Computed values

[r²SCAN] HfRb₂Cl₂I₄ (C2/m): hole effective mass mh* harmonically averaged over directions = 1.308 mₑ
[r²SCAN+D4] BeCdSSe (P4̄m2): hole effective mass mh* harmonically averaged over directions = 0.417 mₑ
[r²SCAN] IrKSe₂ (P3̄m1): hole effective mass mh* harmonically averaged over directions = 0.954 mₑ
[optB88-vdW] Al2B3P4Sb (R3m): hole effective mass mh* harmonically averaged over directions = 0.346 mₑ
[rev-vdW-DF2] MgBaNF (P4/nmm) (remark: doubtful): hole effective mass mh* harmonically averaged over directions = 1.644 mₑ
[r²SCAN] BiInSr₂O₆ (C2/m) (remark: doubtful): hole effective mass mh* harmonically averaged over directions = 0.854 mₑ
[LMBJ] Hg₂SiS₄ (I4̄): hole effective mass mh* harmonically averaged over directions = 1.104 mₑ
[mTASK] AgKGeCl₆ (F4̄3m) (remark: doubtful): hole effective mass mh* harmonically averaged over directions = 1.685 mₑ
[SOGGA] Lu₂SrSe₄ (Fd3̄m) (remark: doubtful): hole effective mass mh* harmonically averaged over directions = 0.872 mₑ
[HSE] Cs2KAc3Te6 (C2/m): hole effective mass mh* harmonically averaged over directions = 0.485 mₑ, ΔH_mix relative to CsAcTe₂ (R3̄m) and KAcTe₂ (R3̄m) = 9.004 meV per atom
[GGA-PBEsol] CdBe3S3Se (Pmm2): hole effective mass mh* harmonically averaged over directions = 0.484 mₑ, modulus of rigidity (Hill average) = 42.51 GPa, Young's modulus (Voigt–Reuss–Hill average) = 108.7 GPa, Hill-averaged Poisson ratio = 0.279, longitudinal acoustic velocity (polycrystalline average) = 6.033 km/s
[GGA-PBEsol] Zn₃MgGe₄O₁₂ (C2) (remark: doubtful): hole effective mass mh* harmonically averaged over directions = 2.029 mₑ
[HISS] AlGaZnS₂O₂ (C2): hole effective mass mh* harmonically averaged over directions = 0.664 mₑ, modulus of rigidity (Hill average) = 39.22 GPa, Young's modulus (Voigt–Reuss–Hill average) = 100.6 GPa, maximum zone-centre vibrational frequency of the computational cell = 724.8 cm^-1, ΔH_mix relative to ZnGaAlS₄ (I4̄) and ZnGaAlO₄ (I4̄) = 80.58 meV per atom, Hill-averaged Poisson ratio = 0.283
[TASK] KBSiS4 (I-4) (remark: doubtful): hole effective mass mh* harmonically averaged over directions = 1.353 mₑ
[r²SCAN+D4] TePBr (P3m1): hole effective mass mh* harmonically averaged over directions = 0.651 mₑ
[GGA-PBEsol] Y4GaAs5 (Imm2) (remark: doubtful): hole effective mass mh* harmonically averaged over directions = 1.017 mₑ